TiCrSi₃C₅ (P3m1) by HSE → calculated energy gap 0.87 eV
Zr₃TaC₂N₂ (R3̄m), +1.5% isotropic strain within the (0001) plane by GGA-PBEsol (remark: without LO-TO splitting) → maximum zone-center phonon frequency (no LO-TO splitting) 646 cm⁻¹
LiK₂Rb₂F₅ (C2/m) by DSH → calculated energy gap 11.87 eV
Mn₂AsPSe₈ (P1̄) by DFT-LDA → density of states within about 0.4 eV of the Fermi energy 0.349 states/eV per atom, spin polarization P close to the Fermi level -8.28 %, maximum spin magnetic moment on a single atom 2.841 Bohr magnetons, mixing enthalpy with respect to C2/m MnAsSe₄ and C2/m MnPSe₄ 3.150 meV/atom
TiHg (P4/mmm) by r²SCAN (remark: doubtful: the cells may be in different spin or electronic states, so their differences needn't come from the stated change) → density of states within about 0.4 eV of the Fermi energy 0.620 states/eV per atom
YVO₄ (I4₁/amd) by LDA+U → calculated E_g (direct) 3.124 eV [experiment: band gap 3.5 eV]
ordered Ge₀.₂Si₀.₈C (R3m) by GGA-PBEsol (remark: without LO-TO splitting) → maximum zone-center phonon frequency (no LO-TO splitting) 917 cm⁻¹
HfPdZn4 (P6/mmm) by MS2 (remark: doubtful: it includes the strain energy of another functional's geometry) → formation energy -0.34 eV/atom
SrMgZn₂H₈ (Cmmm) by r²SCAN → orientationally averaged effective hole mass (harmonic average) 0.529 m_e, maximum phonon frequency at Γ (simulation cell) 1684 cm⁻¹
LaNiCuZn (R3m) by GGA-PBEsol → ρ(300 K) 30.8 uOhm cm
Pd₇In (I4/mmm), uniaxial strain ∥ [100]: +1% by GGA-PBEsol (remark: without LO-TO splitting) → maximum zone-center phonon frequency (no LO-TO splitting) 218 cm⁻¹
Mo₁₀AlSn (C2/m) by HSEsol+SOC → volume per atom 15.4 Å³/atom